Calculated properties

Cu₃Zn₂O₅ (R3̄m) by PBE -> density 6.766 g/cm³, mean nearest-neighbour distance 2.139 Å, a-axis lattice constant 3.034 Å, c-axis length 37.07 Å, mean distance between the copper site and the 6 closest atoms 2.144 Å
Sc3HfRu8 (R3m) by PET-OMat-S (machine-learned potential) -> enthalpy of formation -0.3 eV atom⁻¹
Fe₆PtNi (P4/mmm) by EAM (force field) (remark: doubtful: it relaxed to a cell whose proportions differ from the given one's by over 8%) -> C44 124.1 GPa
PbMgBr₂I₂ (Pmm2) by MACE-MPA-0+D3(BJ) (machine-learned potential) (remark: doubtful: it relaxed to a cell whose proportions differ from the given one's by over 8%) -> enthalpy of formation -1.2 eV atom⁻¹
Hf2ZrCN2 (Pm) by PBE -> mean density of states in a window of roughly ±0.4 eV centred on EF 0.268 states/eV per atom
Mg₂InAlO₅ (P6₃/mmc) by r2SCAN+D4 -> V/N 11 Å^3/atom
ilmenite-type MgGeO3 (R-3) by PBEsol -> density 4.922 g/cm³, mean nearest-neighbour distance 1.902 Å, a-axis lattice constant 4.962 Å, c-axis length 13.76 Å, closest interatomic contact involving magnesium 2.022 Å [experimental value: density 4.97 g/cm³ (ilmenite), a = 4.936, c = 13.76 Å (ilmenite, high-pressure form)]
Zr₂Fe (I4/mcm), [100] axis strained uniaxially by +1.5% by PET-OMat-S (machine-learned potential) -> energy relative to the unstrained structure 0.660 meV per atom, axial stress under uniaxial loading (tensile positive) 0.688 GPa
Mo₄InSe₈ (F4̄3m), [110] axis strained uniaxially by +3% by PBEsol -> density 6.879 g/cm³, mean nearest-neighbour distance 2.495 Å, minimum first-shell coordination distance d_min of In 2.539 Å, first-shell In bond distance (max.) 2.544 Å
Ga₃AlAs₄ (P3m1) by PBEsol -> calculated minimum direct band gap 0.586 eV [experimental value: Ga0.75Al0.25As (alloy, F-43m): band gap 1.81 eV (film, 300 K, direct, reflectivity)]
GeBi₂Te₄, 2D form, +1% equibiaxial in-plane strain by PET-OMAD-S (machine-learned potential) (remark: without LO-TO splitting) -> highest-frequency Γ mode without LO–TO splitting 169 cm⁻¹
Al₈BGe₅ (R3̄m) by PET-OMat-S (machine-learned potential) (remark: without LO-TO splitting) -> highest-frequency Γ mode without LO–TO splitting 345 cm⁻¹
Ba₄Ti₃O₁₀ (Cmce), [010] axis strained uniaxially by -1.2% by rigid-ion Morse (force field) (remark: doubtful) -> energy relative to the unstrained structure 1.329 meV per atom, axial stress under uniaxial loading (tensile positive) -2.586 GPa
Mn₃AlC (Pm3̄m), ferromagnetic by LDA -> mean density of states in a window of roughly ±0.4 eV centred on EF 0.899 states/eV per atom, spin polarisation in the vicinity of the Fermi level -31.22 %, highest spin moment of any atom 1.606 μ_B [experimental value: Mn3AlC (perovskite type, Pm-3m): ordered moment 1.25 μB (for Mn)]
B₁₂GeC₂ (Cm), [001] axis strained uniaxially by -1.2% by PBEsol (remark: doubtful) -> harmonic average of the effective mass of holes over crystal directions 0.707 m₀
ScNbGa₄ (F222) by PBEsol -> mean density of states in a window of roughly ±0.2 eV centred on EF 0.713 states/eV per atom
Be2AsI (P3m1) by r2SCAN+D3(BJ) -> harmonic average of the effective mass of holes over crystal directions 0.423 m₀, polycrystalline shear modulus in the Voigt-Reuss-Hill approximation 21.51 GPa, E_VRH 53.74 GPa, C11 131.9 GPa, C12 40.77 GPa
HfSi₃O₈ (C2), with the lattice vectors of GeSi₃O₈ by mBJ -> calculated energy gap 7.8 eV
Zn₃AlPAs₂ (P6̄m2) by r2SCAN -> mean density of states in a window of roughly ±0.2 eV centred on EF 0.253 states/eV per atom
Mg2TlIn (F-43m) by PET-OMat-S (machine-learned potential) -> C11 25.23 GPa, C12 31.15 GPa, C44 9.09 GPa
CoAs₂ (cobalt diarsenide) (Pnnm) by r2SCAN -> mean density of states in a window of roughly ±0.2 eV centred on EF 0.294 states/eV per atom
Al₄PAs₂Sb (Pmm2), uniaxially strained by +2.4% along [100], zero transverse strain by PBEsol (remark: doubtful) -> average ε∞ 10.28
B2 CoFe, pressure: 7.5 GPa by PBE -> magnetization M 2.2 Bohr magnetons per atom [experimental value: CoFe (Pm-3m) at ambient pressure: saturation moment per atom 2.4 μB (nearly complete atomic order)]
In₅Sb₄Bi (Imm2), under biaxial strain of -0.75% in the (001) plane by PBEsol -> a-axis lattice constant 4.623 Å, b 23.02 Å, c-axis length 6.591 Å, density 6.013 g/cm³, mean nearest-neighbour distance 2.825 Å, minimum first-shell coordination distance d_min of In 2.818 Å